Computed values

Within r2SCAN, HfSe in I41md is found to have an ε″ (interband, 3 eV) of 13 and an ε″ (interband, 5 eV) of 9.0. ZrSiAs in P4/nmm was studied in r2SCAN, where its ε″ (interband, 0.5 eV) equals 28, its ε″ (interband, 0.75 eV) equals 17, its ε″ (interband, 1 eV) equals 15, its ε″ (interband, 1.25 eV) equals 12, its ε″ (interband, 1.5 eV) equals 11 and its ε″ (interband, 2 eV) equals 12. SrCaCu10 in Pmmm was studied in r2SCAN, where its ε″ (interband, 0.5 eV) equals 54, its ε″ (interband, 0.75 eV) equals 26, its ε″ (interband, 1 eV) equals 23, its ε″ (interband, 1.25 eV) equals 20, its ε″ (interband, 1.5 eV) equals 14 and its ε″ (interband, 2 eV) equals 9.6. Within r2SCAN, ScCoNiAl in F-43m is found to have an ε″ (interband, 3 eV) of 9.9 and an ε″ (interband, 5 eV) of 12.